When Ta2Pd9Cu (P4/mmm) is calculated with DFT-r2SCAN, the plasma energy is 2.97 eV, the v<sub>F</sub>,rms is 4.51 ×10⁵ m/s, the ρ<sub>0</sub> × λ is 28.5 ×10⁻¹⁶ Ω m², the lowest free-carrier plasma energy is 2.14 eV, the ω<sub>p</sub>,max is 3.31 eV and the figure of merit ρλ along the optimal transport axis is 22.7 ×10⁻¹⁶ Ω m².

When WMo<sub>2</sub> (Cmcm, No. 63) is calculated with DFT-r2SCAN, the plasma energy is 7.55 eV, the v<sub>F</sub>,rms is 8.37 ×10⁵ m/s, the ρ<sub>0</sub> × λ is 7.66 ×10⁻¹⁶ Ω m², the lowest free-carrier plasma energy is 7.46 eV, the ω<sub>p</sub>,max is 7.69 eV and the figure of merit ρλ along the optimal transport axis is 7.30 ×10⁻¹⁶ Ω m².

When CePt5Sb (P-1) is calculated with DFT-r2SCAN, the plasma energy is 1.42 eV, the v<sub>F</sub>,rms is 1.63 ×10⁵ m/s, the ρ<sub>0</sub> × λ is 44.8 ×10⁻¹⁶ Ω m², the lowest free-carrier plasma energy is 1.25 eV, the ω<sub>p</sub>,max is 1.57 eV and the figure of merit ρλ along the optimal transport axis is 37.5 ×10⁻¹⁶ Ω m².

We ran DFT-r2SCAN on ScPtSn (P-62m, No. 189) and found that its plasma energy is 2.96 eV, its v<sub>F</sub>,rms is 4.56 ×10⁵ m/s, its ρ<sub>0</sub> × λ is 27.6 ×10⁻¹⁶ Ω m², its lowest free-carrier plasma energy is 0.90 eV, its ω<sub>p</sub>,max is 4.97 eV and its figure of merit ρλ along the optimal transport axis is 10.1 ×10⁻¹⁶ Ω m².

We ran DFT-r2SCAN on Y2PdAl (Fm-3m) and found that its plasma energy is 4.84 eV, its v<sub>F</sub>,rms is 5.55 ×10⁵ m/s and its ρ<sub>0</sub> × λ is 12.2 ×10⁻¹⁶ Ω m².

When RuSe<sub>2</sub> (C2/m, No. 12) is calculated with r2SCAN+rVV10, the plasma energy is 0.25 eV, the v<sub>F</sub>,rms is 1.26 ×10⁵ m/s, the lowest free-carrier plasma energy is 0.18 eV, the ω<sub>p</sub>,max is 0.32 eV and the figure of merit ρλ along the optimal transport axis is 730 ×10⁻¹⁶ Ω m².

We ran DFT-r2SCAN on Mg<sub>2</sub>Pt<sub>3</sub>Ge (P6<sub>3</sub>/mmc, No. 194) and found that its plasma energy is 4.14 eV, its v<sub>F</sub>,rms is 6.05 ×10⁵ m/s, its ρ<sub>0</sub> × λ is 18.4 ×10⁻¹⁶ Ω m², its lowest free-carrier plasma energy is 3.37 eV, its ω<sub>p</sub>,max is 5.37 eV and its figure of merit ρλ along the optimal transport axis is 11.6 ×10⁻¹⁶ Ω m².

We ran DFT-r2SCAN on Ti<sub>2</sub>Pd<sub>2</sub>In (P4<sub>2</sub>/mnm, No. 136) and found that its plasma energy is 2.77 eV, its v<sub>F</sub>,rms is 2.78 ×10⁵ m/s, its ρ<sub>0</sub> × λ is 18.6 ×10⁻¹⁶ Ω m², its lowest free-carrier plasma energy is 2.12 eV, its ω<sub>p</sub>,max is 3.75 eV and its figure of merit ρλ along the optimal transport axis is 10.5 ×10⁻¹⁶ Ω m².

We ran DFT-r2SCAN on YPt<sub>3</sub>Al<sub>9</sub> (R32, No. 155) and found that its plasma energy is 3.33 eV, its v<sub>F</sub>,rms is 7.36 ×10⁵ m/s, its ρ<sub>0</sub> × λ is 33.8 ×10⁻¹⁶ Ω m², its lowest free-carrier plasma energy is 2.76 eV, its ω<sub>p</sub>,max is 3.58 eV and its figure of merit ρλ along the optimal transport axis is 29.4 ×10⁻¹⁶ Ω m².

When ordered Ta<sub>0.4375</sub>Nb<sub>0.5625</sub> (Pm-3m, No. 221) is calculated with DFT-r2SCAN, the plasma energy is 7.98 eV, the v<sub>F</sub>,rms is 5.74 ×10⁵ m/s and the ρ<sub>0</sub> × λ is 4.72 ×10⁻¹⁶ Ω m².

We ran DFT-r2SCAN on Ba<sub>5</sub>Al<sub>5</sub>P (P-6m2, No. 187) and found that its plasma energy is 0.89 eV, its v<sub>F</sub>,rms is 2.30 ×10⁵ m/s, its ρ<sub>0</sub> × λ is 152 ×10⁻¹⁶ Ω m², its lowest free-carrier plasma energy is 0.77 eV, its ω<sub>p</sub>,max is 0.94 eV and its figure of merit ρλ along the optimal transport axis is 141 ×10⁻¹⁶ Ω m².

When KCuMnS3 (P21/m) is calculated with DFT-r2SCAN, the plasma energy is 1.47 eV, the v<sub>F</sub>,rms is 2.56 ×10⁵ m/s, the ρ<sub>0</sub> × λ is 63.8 ×10⁻¹⁶ Ω m², the lowest free-carrier plasma energy is 0.23 eV, the ω<sub>p</sub>,max is 2.50 eV and the figure of merit ρλ along the optimal transport axis is 22.3 ×10⁻¹⁶ Ω m².

When La<sub>2</sub>Mg<sub>12</sub>Ag<sub>7</sub> (P-6, No. 174) is calculated with DFT-r2SCAN, the plasma energy is 3.99 eV, the v<sub>F</sub>,rms is 5.08 ×10⁵ m/s, the ρ<sub>0</sub> × λ is 17.4 ×10⁻¹⁶ Ω m², the lowest free-carrier plasma energy is 3.47 eV, the ω<sub>p</sub>,max is 4.87 eV and the figure of merit ρλ along the optimal transport axis is 11.8 ×10⁻¹⁶ Ω m².

When Sc<sub>2</sub>MnSi (Amm2, No. 38) is calculated with DFT-r2SCAN, the plasma energy is 3.23 eV, the v<sub>F</sub>,rms is 3.49 ×10⁵ m/s, the ρ<sub>0</sub> × λ is 18.7 ×10⁻¹⁶ Ω m², the lowest free-carrier plasma energy is 1.57 eV, the ω<sub>p</sub>,max is 4.90 eV and the figure of merit ρλ along the optimal transport axis is 9.40 ×10⁻¹⁶ Ω m².

When Y2Pd3AgGa4 (P-4m2) is calculated with DFT-r2SCAN, the plasma energy is 5.02 eV, the v<sub>F</sub>,rms is 5.98 ×10⁵ m/s, the ρ<sub>0</sub> × λ is 12.3 ×10⁻¹⁶ Ω m², the lowest free-carrier plasma energy is 3.26 eV, the ω<sub>p</sub>,max is 5.70 eV and the figure of merit ρλ along the optimal transport axis is 9.58 ×10⁻¹⁶ Ω m².

We ran DFT-r2SCAN on Pd9AuSb2 (P4/mmm) and found that its plasma energy is 2.69 eV, its v<sub>F</sub>,rms is 3.01 ×10⁵ m/s, its ρ<sub>0</sub> × λ is 24.2 ×10⁻¹⁶ Ω m², its lowest free-carrier plasma energy is 2.21 eV, its ω<sub>p</sub>,max is 2.89 eV and its figure of merit ρλ along the optimal transport axis is 22.1 ×10⁻¹⁶ Ω m².

We ran DFT-r2SCAN on Na<sub>2</sub>Au<sub>3</sub>Si<sub>2</sub> (C2/m, No. 12) and found that its plasma energy is 4.29 eV, its v<sub>F</sub>,rms is 8.64 ×10⁵ m/s, its ρ<sub>0</sub> × λ is 25.0 ×10⁻¹⁶ Ω m², its lowest free-carrier plasma energy is 2.84 eV, its ω<sub>p</sub>,max is 5.03 eV and its figure of merit ρλ along the optimal transport axis is 18.6 ×10⁻¹⁶ Ω m².

We ran DFT-r2SCAN on La<sub>12</sub>Si<sub>5</sub>Bi (Immm, No. 71) and found that its plasma energy is 1.43 eV, its v<sub>F</sub>,rms is 1.94 ×10⁵ m/s, its ρ<sub>0</sub> × λ is 50.3 ×10⁻¹⁶ Ω m², its lowest free-carrier plasma energy is 1.32 eV, its ω<sub>p</sub>,max is 1.59 eV and its figure of merit ρλ along the optimal transport axis is 43.3 ×10⁻¹⁶ Ω m².

We ran DFT-r2SCAN on SrPtGa<sub>4</sub> (Cmcm, No. 63) and found that its plasma energy is 4.62 eV, its v<sub>F</sub>,rms is 7.30 ×10⁵ m/s, its ρ<sub>0</sub> × λ is 18.1 ×10⁻¹⁶ Ω m², its lowest free-carrier plasma energy is 3.73 eV, its ω<sub>p</sub>,max is 5.48 eV and its figure of merit ρλ along the optimal transport axis is 13.1 ×10⁻¹⁶ Ω m².

We ran r2SCAN+rVV10 on TlIrO<sub>3</sub> (R-3, No. 148) and found that its plasma energy is 0.76 eV, its v<sub>F</sub>,rms is 1.25 ×10⁵ m/s, its ρ<sub>0</sub> × λ is 129 ×10⁻¹⁶ Ω m², its lowest free-carrier plasma energy is 0.32 eV, its ω<sub>p</sub>,max is 0.90 eV and its figure of merit ρλ along the optimal transport axis is 97.2 ×10⁻¹⁶ Ω m².

We ran DFT-r2SCAN on Zr<sub>2</sub>Be<sub>17</sub> (R-3m, No. 166) and found that its plasma energy is 4.12 eV, its v<sub>F</sub>,rms is 6.11 ×10⁵ m/s, its ρ<sub>0</sub> × λ is 18.7 ×10⁻¹⁶ Ω m², its lowest free-carrier plasma energy is 4.10 eV, its ω<sub>p</sub>,max is 4.16 eV and its figure of merit ρλ along the optimal transport axis is 18.3 ×10⁻¹⁶ Ω m².

We ran DFT-r2SCAN on GdY2Rh2PdTl3 (Amm2) and found that its plasma energy is 3.42 eV, its v<sub>F</sub>,rms is 4.12 ×10⁵ m/s, its ρ<sub>0</sub> × λ is 19.3 ×10⁻¹⁶ Ω m², its lowest free-carrier plasma energy is 2.82 eV, its ω<sub>p</sub>,max is 4.27 eV and its figure of merit ρλ along the optimal transport axis is 13.7 ×10⁻¹⁶ Ω m².

When Co<sub>6</sub>Ni<sub>8</sub>Pt (R-3, No. 148) is calculated with DFT-r2SCAN, the plasma energy is 5.93 eV, the v<sub>F</sub>,rms is 3.86 ×10⁵ m/s, the ρ<sub>0</sub> × λ is 7.17 ×10⁻¹⁶ Ω m², the lowest free-carrier plasma energy is 4.86 eV, the ω<sub>p</sub>,max is 6.40 eV and the figure of merit ρλ along the optimal transport axis is 5.90 ×10⁻¹⁶ Ω m².

When Zr7Ag (Fm-3m) is calculated with DFT-r2SCAN, the plasma energy is 4.23 eV, the v<sub>F</sub>,rms is 2.91 ×10⁵ m/s and the ρ<sub>0</sub> × λ is 8.84 ×10⁻¹⁶ Ω m².